First-principles data

La$_2$SbO (P4/nmm, tetragonal) | DFT (r2SCAN) | ρλ 22.3 10⁻¹⁶ Ω m² | product of bulk resistivity and mean free path along the most favourable axis 16.0 10⁻¹⁶ Ω m² | resistivity–mean free path product along the least favorable axis 106.6 10⁻¹⁶ Ω m² | transport spin polarization (negative if minority spins dominate) 0.00 %
Fe$_{13}$Ge$_2$ (P-1, triclinic) | DFT (r2SCAN) | ρλ 14.3 10⁻¹⁶ Ω m² | product of bulk resistivity and mean free path along the most favourable axis 13.2 10⁻¹⁶ Ω m² | resistivity–mean free path product along the least favorable axis 15.6 10⁻¹⁶ Ω m² | transport spin polarization (negative if minority spins dominate) 65 %
alpha-Ta2C (P-3m1) | DFT (r2SCAN) | ρλ 22.0 10⁻¹⁶ Ω m² | product of bulk resistivity and mean free path along the most favourable axis 19.5 10⁻¹⁶ Ω m² | resistivity–mean free path product along the least favorable axis 23.6 10⁻¹⁶ Ω m² | transport spin polarization (negative if minority spins dominate) 0.00 %
Hf4InC2 (Cmcm) | DFT (r2SCAN) | ρλ 18.2 10⁻¹⁶ Ω m² | product of bulk resistivity and mean free path along the most favourable axis 11.4 10⁻¹⁶ Ω m² | resistivity–mean free path product along the least favorable axis 26.5 10⁻¹⁶ Ω m² | transport spin polarization (negative if minority spins dominate) 0.00 %